First-principles data

monoclinic Ca2MgB2O6 (C2/m, #12)
functional: r2SCAN meta-GGA
calculated E_gap: 5.06 eV

cubic WBe4O7 (F-43m, #216)
functional: derived from HSE06 and from r²SCAN's bands fitted to HSE06's (with spin-orbit coupling)
calculated E_g^SOC: 4.01 eV

orthorhombic AlCuTi (Imma, #74)
functional: r2SCAN meta-GGA
ρ_calc: 5.29 g/cm³
energy of cohesion: 4.45 eV atom⁻¹
total DOS at the Fermi energy: 0.46 per eV per atom

hexagonal PdLi (P-6m2, #187)
functional: r2SCAN meta-GGA
intrinsic resistivity at 300 K: 3.0 μΩ·cm

double perovskite CrFeLa2O6 (R-3, #148)
functional: r²SCAN+U
calculated E_gap: 2.03 eV

tetragonal Mo2CH (P4/mmm, #123)
functional: r2SCAN meta-GGA
formation energy: -0.01 eV atom⁻¹

tetragonal Co2CaSi2 (I4/mmm, #139), wavelength: 633, thickness: 10
functional: PBEsol, from the optical spectrum
intraband plasma frequency: 4.08 eV

triclinic K2SiTe3 (P-1, #2)
functional: r2SCAN meta-GGA
magnetization M: 0.00 μB/atom